First-principles data

| crystal | symmetry | functional | energy of formation [eV per atom] |
|---|---|---|---|
| Ba2PCl | R-3m, No. 166 | DFT (PBEsol) | -1.7 |